Calculated properties

Q: What does r²SCAN+rVV10 give for the band of the O-H stretch of OH bonded to Hf (one mode per cell) at the reacting site after the step Hf-O-H* + Hf(NMe2)4 → Hf-O-Hf(NMe2)3* + HNMe2 (earlier: HfCl4 binds at O-H and loses Cl as HCl, then H2O replaces the grafted group's Cl with OH, releasing HCl (three times)) on α-cristobalite SiO2(101) with 4.9 single silanols per nm² (1.6 nm² cell) (remark: the product may have lower forms)?
A: The average length of the stretching bonds is 0.958 angstrom and the Cartesian force constant of the bonded pair projected onto the bond axis is 51.3 eV/Å².

Q: What does PBEsol give for the band of the Hf-Cl stretch of Cl bonded to Hf (mixed with the motion of the slab's own bonds; the lower in wavenumber of 2 such; 2 modes per cell) at the reacting site before the step HfCl3* → HfCl2* + Cl* (earlier: HfCl4 dissociates at its bond to Cl) on clean Si(100)-p(2×2) with buckled dimers (1.2 nm² cell)?
A: The average length of the stretching bonds is 2.355 angstrom.